[HSE06] 3C-silicon carbide [F4̄3m], Li_{Si} defect: shortest Li–C bond length, q = +1 = 2.10 angstrom, off-centre displacement of the Li atom at charge +1 = 0.09 angstrom, shortest Li–C bond length, q = 0 = 2.08 angstrom, off-centre displacement of the Li atom at charge 0 = 0.01 angstrom, shortest Li–C bond length, q = -1 = 1.99 angstrom, off-centre displacement of the Li atom at charge -1 = 0.06 angstrom